Computed values

r²SCAN molecular dynamics run on initially clean TiN(100) with 1.4 F atoms added per nm², recoil ejection of TiF from the surface, TiF launched as a whole along the outward normal, its Ti having 5 bonds to surface N and lying 1.83 Å below the outermost atom, 0.71 nm² surface cell, T = 0 K (remark: not checked against measurements; the threshold for a recoil of one of its atoms alone could be quite different) finished: recoil ejection threshold = 8.53 eV, recoil threshold in units of the frozen-atom removal energy = 1.03
r²SCAN molecular dynamics run on initially adsorbate-free Ru(0001) slab with O added at an areal density of 1.3 nm⁻², recoil ejection of O from the surface, O recoil perpendicular to and away from the surface, outermost site, 3 O–Ru surface bonds, cell area 0.76 nm², 0 K (remark: this method missed its lab check on differences between elements' cohesive energies) finished: recoil ejection threshold = 6.36 eV, recoil threshold in units of the frozen-atom removal energy = 1.03
r²SCAN molecular dynamics run on initially adsorbate-free W(110) slab with F added at an areal density of 3.5 nm⁻², recoil ejection of WF from the surface, kick along the outward normal to the group WF as a whole with ligands that it shared with its neighbours, which has 10 W-W and 1 F-W bonds to the surface and whose W lies 1.57 Å below the highest atom, 0.85 nm² cell at 0 K (remark: this method missed its lab check on differences between elements' cohesive energies; the threshold for a recoil of one of its atoms alone could be quite different) finished: recoil ejection threshold = 11.4 eV, recoil threshold in units of the frozen-atom removal energy = 1.08
r²SCAN molecular dynamics run on Si(110) with singly terminated top-layer atoms (0.8 per nm² carrying F instead of H, any others keeping H), recoil ejection of F from the surface, primary knock-on atom F in the topmost position, 1 F–Si bond to the slab, directed along the normal toward vacuum, 1.25 nm² cell, 0 K (remark: this method missed its lab check on differences between elements' cohesive energies) finished: recoil ejection threshold = 6.90 eV, recoil threshold in units of the frozen-atom removal energy = 1.19
r²SCAN molecular dynamics run on m-HfO2(001), bare and reconstructed, then with O replaced by 2 Br at 2.8 per nm², recoil ejection of Br from the surface, primary knock-on atom Br in the topmost position, 1 Br–Hf bond to the slab, directed along the normal toward vacuum, 1.06 nm² cell, 0 K (remark: not checked against measurements; the fragment may still share charge with the slab where its flight was stopped) finished: recoil ejection threshold = 5.58 eV, recoil threshold in units of the frozen-atom removal energy = 1.11
r²SCAN molecular dynamics run on initially adsorbate-free Mo(110) slab with F added at an areal density of 1.2 nm⁻², recoil ejection of F from the surface, F recoil perpendicular to and away from the surface, outermost site, 3 F–Mo surface bonds, cell area 0.84 nm², 0 K (remark: this method missed its lab check on differences between elements' cohesive energies; the fragment may still share charge with the slab where its flight was stopped) finished: recoil ejection threshold = 5.30 eV, recoil threshold in units of the frozen-atom removal energy = 1.02
r²SCAN molecular dynamics run on rearranged form of fluorinated β-Ga2O3(010), with terminal F and bridging F, recoil ejection of O from the surface, PKA: O with 4 O–Ga bonds to the surface, depth from topmost atom: 3.01 Å, direction: outward normal, cell: 1.37 nm², temperature: 0 K (remark: not checked against measurements; it probably has to squeeze past another atom) finished: recoil ejection threshold = 11.3 eV, recoil threshold in units of the frozen-atom removal energy = 1.36
r²SCAN molecular dynamics run on chlorinated rutile TiO2(110), with 2.6 terminal Cl and 2.6 bridging Cl per nm², recoil ejection of TiCl from the surface, kick along the outward normal to the group TiCl as a whole, which has 5 Ti-O bonds to the surface and whose Ti lies 2.21 Å below the highest atom, 1.15 nm² cell at 0 K (remark: not checked against measurements; the threshold for a recoil of one of its atoms alone could be quite different) finished: recoil ejection threshold = 22.7 eV, recoil threshold in units of the frozen-atom removal energy = 1.38